Simulation summary

GGA-PBEsol predicts that CuNiZrSi2 (I-4m2, #119) has a density of states N(E) averaged over approximately E_F ± 0.2 eV of 0.276 states/eV per atom, a G_VRH of 92.03 GPa, a Hill-averaged Young's modulus of 234.8 GPa, a C11 of 267.0 GPa, a C12 of 112.0 GPa and a C13 of 131.1 GPa.